DFT results

Compound & Case & Functional & Remark & Result \\
\hline
dissociation of adsorbed CH$_3$CH$_2$I into CH$_3$CHI* and H* on Ru(0001) bearing 1.3 2,4-dimethylpentadienyl per nm² & 1.59 nm² cell, dmpd: 2,4-dimethylpentadienyl & harmonic transition-state theory on RPBE//rev-vdW-DF2 & only an estimate, as no saddle converged; further bonds break past the saddle & log10 k$_f$(200 °C) in s⁻¹ 1.5; log10 k$_f$(300 °C) in s⁻¹ 3.5; log10 k$_f$(400 °C) in s⁻¹ 4.9; 300 °C reverse rate constant per site at unit coverages, log10(k/s⁻¹) 6.4 \\
reaction SiI$_3$N(C(CH$_3$)(NCH$_3$))(CH$_3$)* → Me-amd* + SiI$_3$* on Ni/Si-terminated NiSi(010) (axes b < a < c) & Me-amd: N,N'-dimethylacetamidinate & harmonic transition-state theory on optB88-vdW//rev-vdW-DF2 & the same calculation in rev-vdW-DF2 missed its lab check on barriers; a lower, chelated state may have been missed; the path may rise further; only an estimate, as no saddle converged; further bonds break past the saddle & log10 k$_f$(200 °C) in s⁻¹ 8.3; log10 k$_f$(300 °C) in s⁻¹ 9.1; log10 k$_f$(400 °C) in s⁻¹ 9.6 \\
elementary step CH$_3$CHNH* + * → CH$_3$CNH* + H* on Pt(111) & - & harmonic transition-state theory on optB88-vdW//rev-vdW-DF2 & the same calculation in rev-vdW-DF2 missed its lab check on barriers & log10 k$_f$(200 °C) in s⁻¹ 8.1; log10 k$_f$(300 °C) in s⁻¹ 9.1; log10 k$_f$(400 °C) in s⁻¹ 9.9; 300 °C reverse rate constant per site at unit coverages, log10(k/s⁻¹) 3.7; log10 of the probability of reaction per surface impingement from the gas at 300 °C 0.0 \\
dissociation of adsorbed Ni(CH$_2$CHCH$_2$)$_2$ into adsorbed Ni(CH$_2$CHCH$_2$) and CH$_2$CHCH$_2$ on Si-terminated NiSi$_2$(111) with 5.2 preadsorbed I atoms per nm² & A = 1.15 nm² & harmonic transition-state theory on rev-vdW-DF2 & this method missed its lab check on clean surfaces' barriers; may be too fast, as any rise to the separated fragments isn't counted & log10 k$_f$(200 °C) in s⁻¹ 11.2; log10 k$_f$(300 °C) in s⁻¹ 11.6; log10 k$_f$(400 °C) in s⁻¹ 11.9; log10 of the reactive uptake coefficient at 300 °C, excluding site blocking by the layer 0.0 \\
reaction NiO(tmeda)* → Ni(tmeda)* + O* on Ni(111) & tmeda: tetramethylethylenediamine & harmonic transition-state theory on RPBE//rev-vdW-DF2 & the saddle has no imaginary mode on a rigid slab & log10 k$_f$(200 °C) in s⁻¹ 12.6; log10 k$_f$(300 °C) in s⁻¹ 12.7; log10 k$_f$(400 °C) in s⁻¹ 12.7; 300 °C reverse rate constant per site at unit coverages, log10(k/s⁻¹) 11.4 \\
Hf(NH$_2$)Cl* → Hf(HCl)(NH)* on Hf/N-terminated HfN(100) & - & harmonic transition-state theory on optB88-vdW//rev-vdW-DF2 & the same calculation in rev-vdW-DF2 missed its lab check on barriers & log10 k$_f$(200 °C) in s⁻¹ -22.4; log10 k$_f$(300 °C) in s⁻¹ -15.9; log10 k$_f$(400 °C) in s⁻¹ -11.4; log10 k$_b$(300 °C) in s⁻¹, backward reaction 11.2 \\
Rh(CO)$_2$* fragmentation step giving Rh(CO)* + CO* on an Rh(111) slab & - & harmonic transition-state theory on RPBE//rev-vdW-DF2 & a ligand is bound by another atom than usual & log10 k$_f$(200 °C) in s⁻¹ 11.8; log10 k$_f$(300 °C) in s⁻¹ 12.0; log10 k$_f$(400 °C) in s⁻¹ 12.2 \\
reaction SiHCl3* → SiHCl2* + Cl* on Ni-terminated δ-Ni2Si(100) (axes b < a < c) precovered with 5.7 Cl per nm² & A = 1.05 nm² & harmonic transition-state theory on RPBE//rev-vdW-DF2 & the barrier may be too high, as the path starts above the reactants' lowest state; the reactant is unbound in this method, so this means little & log10 k$_f$(200 °C) in s⁻¹ 2.0; log10 k$_f$(300 °C) in s⁻¹ 3.8; log10 k$_f$(400 °C) in s⁻¹ 5.0 \\
AlI$_3$* → AlI$_2$* + I* on Al/Ni-terminated NiAl(110) with 3.0 (EtCp) per nm² already adsorbed & A = 1.64 nm² & harmonic transition-state theory on optB88-vdW//rev-vdW-DF2 & the same calculation in rev-vdW-DF2 missed its lab check on clean surfaces' barriers; an adsorbed state may be short-lived; it may split as it lands; the saddle has no imaginary mode on a rigid slab; may be too fast, as any rise to the separated fragments isn't counted & log10 k$_f$(200 °C) in s⁻¹ -2.2; log10 k$_f$(300 °C) in s⁻¹ 0.3; log10 k$_f$(400 °C) in s⁻¹ 2.1 \\
AlH$_2$(CH$_3$)* → AlH(CH$_3$)* + H* on η2-CuAl(001) (Al/Cu-terminated, axis convention b < c < a) & - & harmonic transition-state theory on rev-vdW-DF2 & this method missed its lab check on barriers & log10 k$_f$(200 °C) in s⁻¹ 7.3; log10 k$_f$(300 °C) in s⁻¹ 8.4; log10 k$_f$(400 °C) in s⁻¹ 9.2; 300 °C reverse rate constant per site at unit coverages, log10(k/s⁻¹) 9.2; log10 of the probability of reaction per surface impingement from the gas at 300 °C 0.0 \\
reaction Si2H6* → 2 SiH3* on Si-terminated tetragonal WSi2(112) precovered with 14.5 Si per nm² & A = 1.24 nm² & harmonic transition-state theory on optB88-vdW//rev-vdW-DF2 & the same calculation in rev-vdW-DF2 missed its lab check on clean surfaces' barriers; the surface itself rearranges; the layer rearranges into a lower form than its reference; an adsorbed state may be short-lived; the search may have missed a lower arrangement of the layer & log10 k$_f$(200 °C) in s⁻¹ -1.2; log10 k$_f$(300 °C) in s⁻¹ 1.0; log10 k$_f$(400 °C) in s⁻¹ 2.5 \\
the reaction Mo(PhEt)2* → Mo(cyclo[C(CHCH3)CHCHCHCHCH])(PhEt)* + H* on Mo(321) & PhEt: ethylbenzene & harmonic transition-state theory on r2SCAN+rVV10//rev-vdW-DF2 & the same calculation in rev-vdW-DF2 missed its lab check on barriers; an adsorbate's ring lies on the surface, and has nearly left its metal & log10 k$_f$(200 °C) in s⁻¹ 9.2; log10 k$_f$(300 °C) in s⁻¹ 9.8; log10 k$_f$(400 °C) in s⁻¹ 10.2 \\
the reaction HI* + O* → OH* + I* on Mo/Si-terminated tetragonal MoSi2(110) & - & harmonic transition-state theory on r2SCAN+rVV10//rev-vdW-DF2 & the same calculation in rev-vdW-DF2 missed its lab check on barriers & 200 °C forward rate constant per site at unit coverages, log10(k/s⁻¹) 12.7; 300 °C forward rate constant per site at unit coverages, log10(k/s⁻¹) 12.6; 400 °C forward rate constant per site at unit coverages, log10(k/s⁻¹) 12.6; 300 °C reverse rate constant per site at unit coverages, log10(k/s⁻¹) 6.8 \\
reaction Ti(CH3)2Cp2* → Ti(CH2)(CH3)Cp2* + H* on Si-terminated C54-TiSi2(111) precovered with 17.6 Ti per nm² & A = 1.82 nm² & harmonic transition-state theory on RPBE//rev-vdW-DF2 & the program warned about an electronic state; it may split as it lands; may be too fast, as any rise to the separated fragments isn't counted & log10 k$_f$(200 °C) in s⁻¹ 10.4; log10 k$_f$(300 °C) in s⁻¹ 10.8; log10 k$_f$(400 °C) in s⁻¹ 11.1 \\
reaction Si2H6* → 2 SiH3* on Si-terminated PtSi(011) (axes b < a < c) precovered with 5.1 F per nm² & A = 1.58 nm² & harmonic transition-state theory on rev-vdW-DF2 & this method missed its lab check on clean surfaces' barriers; it may split as it lands; only an estimate, as no saddle converged & log10 k$_f$(200 °C) in s⁻¹ -7.8; log10 k$_f$(300 °C) in s⁻¹ -4.2; log10 k$_f$(400 °C) in s⁻¹ -1.7 \\
elementary step N$_2$* → 2N* on Ir(211) in the presence of 9.1 NH* per nm² & A = 1.09 nm² & harmonic transition-state theory on optB88-vdW//rev-vdW-DF2 & the same calculation in rev-vdW-DF2 missed its lab check on clean surfaces' barriers; the layer rearranges into a higher form than its reference, and a lower one may exist; the barrier may be too high, as the path starts above the reactants' lowest state & log10 k$_f$(200 °C) in s⁻¹ -16.2; log10 k$_f$(300 °C) in s⁻¹ -11.4; log10 k$_f$(400 °C) in s⁻¹ -7.9 \\
the reaction Co(iPr-dad)2* → Co(CH3CH(CH3)NCHCNCH(CH3)CH3)(iPr-dad)* + H* on Si-terminated CoSi2(111) precovered with 0.7 iPr-dad per nm² & 1.49 nm² cell, iPr-dad: 1,4-diisopropyl-1,4-diazabutadiene & harmonic transition-state theory on optB88-vdW//rev-vdW-DF2 & the same calculation in rev-vdW-DF2 missed its lab check on clean surfaces' barriers; may be too fast, as any rise to the separated fragments isn't counted & log10 k$_f$(200 °C) in s⁻¹ 0.5; log10 k$_f$(300 °C) in s⁻¹ 2.3; log10 k$_f$(400 °C) in s⁻¹ 3.6 \\
the reaction CH2CHNCH2* → CH2NCHCH* + H* on Al-terminated Ni2Al3(10-11) & - & harmonic transition-state theory on optB88-vdW//rev-vdW-DF2 & the same calculation in rev-vdW-DF2 missed its lab check on barriers & log10 k$_f$(200 °C) in s⁻¹ 1.5; log10 k$_f$(300 °C) in s⁻¹ 3.5; log10 k$_f$(400 °C) in s⁻¹ 5.0; 300 °C reverse rate constant per site at unit coverages, log10(k/s⁻¹) 3.8; log10 of the probability of reaction per surface impingement from the gas at 300 °C 0.0 \\
SiBr$_2$N(CH$_3$)$_2$(ads) → SiBrN(CH$_3$)$_2$(ads) + Br(ads) on HfSi(210) (Si termination, b < c < a setting) & - & harmonic transition-state theory on rev-vdW-DF2 & this method missed its lab check on barriers; a bond is so stretched that an adsorbate may be little more than its pieces; no saddle was found on the path & log10 k$_f$(200 °C) in s⁻¹ 12.8; log10 k$_f$(300 °C) in s⁻¹ 12.9; log10 k$_f$(400 °C) in s⁻¹ 13.0 \\
reaction of adsorbed NH$_3$ with adsorbed fluorine to form adsorbed NH$_2$ and adsorbed HF on Al/Cu-terminated θ-CuAl$_2$(101) & - & harmonic transition-state theory on RPBE//rev-vdW-DF2 & a lower minimum lies just before the saddle & 200 °C forward rate constant per site at unit coverages, log10(k/s⁻¹) -1.3; 300 °C forward rate constant per site at unit coverages, log10(k/s⁻¹) 1.1; 400 °C forward rate constant per site at unit coverages, log10(k/s⁻¹) 2.8 \\
ethylcyclopentadienyl elimination from surface-bound Al(N(CH$_3$)$_2$)2(EtCp) to Al(N(CH$_3$)$_2$)2* + EtCp* on the Al/Ir-terminated (110) surface of IrAl & - & harmonic transition-state theory on optB88-vdW//rev-vdW-DF2 & the same calculation in rev-vdW-DF2 missed its lab check on barriers; an adsorbate's ring lies on the surface, and has nearly left its metal & log10 k$_f$(200 °C) in s⁻¹ 7.5; log10 k$_f$(300 °C) in s⁻¹ 8.6; log10 k$_f$(400 °C) in s⁻¹ 9.4 \\
splitting of surface-bound Ta(HI)NI$_3$ into surface-bound TaNI$_3$ and HI on the nitrogen-terminated (10-11) face of the epsilon phase of TaN & - & harmonic transition-state theory on rev-vdW-DF2 & this method missed its lab check on barriers; only an estimate, as no saddle converged & log10 k$_f$(200 °C) in s⁻¹ 6.5; log10 k$_f$(300 °C) in s⁻¹ 7.6; log10 k$_f$(400 °C) in s⁻¹ 8.4; 300 °C reverse rate constant per site at unit coverages, log10(k/s⁻¹) -1.7 \\
surface step Al(CH$_3$)$_3$(ads) → Al(CH$_3$)$_2$(ads) + CH$_3$(ads) on Al/Sc-terminated Al$_3$Sc(111) with a preadsorbed Cp coverage of 3.0 nm⁻² & A = 2.03 nm² & harmonic transition-state theory on optB88-vdW//rev-vdW-DF2 & the same calculation in rev-vdW-DF2 missed its lab check on clean surfaces' barriers; the surface itself rearranges; may include a further rebuilding of the surface & log10 k$_f$(200 °C) in s⁻¹ 2.0; log10 k$_f$(300 °C) in s⁻¹ 3.3; log10 k$_f$(400 °C) in s⁻¹ 4.3; 300 °C reverse rate constant per site at unit coverages, log10(k/s⁻¹) 2.6; log10 of the reactive uptake coefficient at 300 °C, excluding site blocking by the layer -8.0 \\
SiH$_3$SiH$_2$SiH$_2$* dissociation into SiH$_3$SiH$_2$* and SiH$_2$* on the Si/Ti-terminated Ti$_5$Si$_3$(0001) surface & - & harmonic transition-state theory on rev-vdW-DF2 & this method missed its lab check on barriers; the program warned about an electronic state; an adsorbate has partly split; only an estimate, as no saddle converged & log10 k$_f$(200 °C) in s⁻¹ 4.7; log10 k$_f$(300 °C) in s⁻¹ 6.2; log10 k$_f$(400 °C) in s⁻¹ 7.2 \\
the reaction Si3H8* → SiH3SiHSiH3* + H* on Si-terminated IrSi(011) (axes b < a < c) precovered with 5.1 F per nm² & 1.57 nm² cell & harmonic transition-state theory on rev-vdW-DF2 & this method missed its lab check on clean surfaces' barriers; an adsorbed state may be short-lived; it may split as it lands; the saddle is mainly another motion than the bond's breaking & log10 k$_f$(200 °C) in s⁻¹ 11.9; log10 k$_f$(300 °C) in s⁻¹ 12.0; log10 k$_f$(400 °C) in s⁻¹ 12.1 \\
the reaction SiH3N(CH3)2* → SiH2N(CH3)2* + H* on Si-terminated TaSi2(10-12) precovered with 7.9 CH3 per nm² & 1.53 nm² cell & harmonic transition-state theory on rev-vdW-DF2 & this method missed its lab check on clean surfaces' barriers; the surface itself rearranges; an adsorbed state may be short-lived; it may split as it lands; the layer has a lower arrangement that the search missed; may be too fast, as any rise to the separated fragments isn't counted & log10 k$_f$(200 °C) in s⁻¹ 0.9; log10 k$_f$(300 °C) in s⁻¹ 2.4; log10 k$_f$(400 °C) in s⁻¹ 3.5 \\
reaction Al(N(CH3)2)2Br* → Al(N(CH3)2)Br* + N(CH3)2* on Al-terminated D023-ZrAl3(110) & - & harmonic transition-state theory on rev-vdW-DF2 & this method missed its lab check on barriers & log10 k$_f$(200 °C) in s⁻¹ 6.4; log10 k$_f$(300 °C) in s⁻¹ 7.6; log10 k$_f$(400 °C) in s⁻¹ 8.5; 300 °C reverse rate constant per site at unit coverages, log10(k/s⁻¹) 3.8; log10 of the probability of reaction per surface impingement from the gas at 300 °C 0.0 \\
reaction CH4* → CH3* + H* on Si-terminated MnP-type RhSi(011) (axes b < a < c) precovered with 8.8 CH3 per nm² & A = 1.58 nm² & harmonic transition-state theory on r2SCAN+rVV10//rev-vdW-DF2 & the same calculation in rev-vdW-DF2 missed its lab check on clean surfaces' barriers; the layer rearranges into a lower form than its reference; the layer has a lower arrangement that the search missed; the barrier may be too high, as the path starts above the reactants' lowest state; counts from the reactant's rearranged layer; the top may be too high, as its layer is in a higher form than the reactant's; the search may have missed a lower arrangement of the layer; the barrier may be too low, as DFT didn't follow the whole path & log10 k$_f$(200 °C) in s⁻¹ -10.7; log10 k$_f$(300 °C) in s⁻¹ -7.2; log10 k$_f$(400 °C) in s⁻¹ -4.8 \\